A Zn atom (bonded to 4 O; 3.46 Å from the defect) at an O vacancy holding one H (charge +1; as H on metal; the missing O was bonded to 1 Ga and 2 Zn; nearest metals Zn at 1.8 Å, Zn at 2.6 Å, Ga at 3.5 Å, Zn at 3.6 Å and Zn at 3.6 Å) in amorphous InGaZnO4 was studied in HSE06 on r2SCAN geometries (remark: such values missed their lab check; a learned potential made the glass; includes a lasting rearrangement of the glass), where its ⁶⁷Zn NMR quadrupolar coupling parameter C_Q equals -25.9 MHz.